Computed values

According to r2SCAN+rVV10, the reaction Mg-O + NH3 → Mg-NH2 + H-O of one molecule with one Mg-O bond in glassy MgSiO3 (one typical bond of length 2.19 Å, attacked Mg linked to 6 O, leaving O linked to 1 Si and 3 Mg making 90°, 90° and 99° with the bond, molecule in place, unreacted) (remark: a learned potential made the glass; other bonds change too) has a Bader charge of the attacked Mg of 1.73 e, a Bader charge of the leaving O of -1.64 e, a Bader charge of the molecule's N of -1.41 e and a Bader charge of the transferred H of 0.44 e.